First-principles data

PBEsol predicts that trigonal Cd<sub>3</sub>SSe<sub>2</sub> (P3m1) (under uniaxial strain of +2.4% in the [0001] direction) has a strain energy per atom of 2.900 meV atom⁻¹ and a longitudinal stress in uniaxial tension (+) or compression (−) of 1.547 GPa.

SG4 predicts that trigonal rubidium aluminum bismuth hydride RbAlBiH (P3m1) (remark: doubtful) has a low-frequency dielectric constant of 15.